Simulation summary

According to r²SCAN, Cd<sub>4</sub>ZnO<sub>5</sub> [I4/mmm] (remark: doubtful: it includes the strain energy of another functional's geometry) has a formation energy from the elements of -1.27 eV/atom.
According to MACE-MPA-0 (machine-learned potential), TaNb<sub>2</sub>P<sub>3</sub> [Immm] has a formation energy from the elements of -0.55 eV/atom.
At the PBE level, WTeS<sub>6</sub> [P4/mmm] (remark: doubtful: it includes the strain energy of another functional's geometry) shows a formation energy from the elements of 0.43 eV/atom.
According to SevenNet-l3i5 (machine-learned potential), Zr<sub>3</sub>N<sub>4</sub> [I-43d] has a formation energy from the elements of -1.32 eV/atom.
At the PBEsol level, ScNbH<sub>2</sub> [Pmmm] shows a formation energy from the elements of -0.43 eV/atom.
According to PBEsol, CrPt2CoO4 [P-1] has a formation energy from the elements of -1.13 eV/atom.
At the PET-OMAD-S (machine-learned potential) level, Ag<sub>2</sub>Hg [I4/mmm] shows a formation energy from the elements of 0.01 eV/atom.
According to PBE+D3(BJ), Cd4Mg2S3Se3 [P3m1] (remark: doubtful: it includes the strain energy of another functional's geometry) has a formation energy from the elements of -0.86 eV/atom.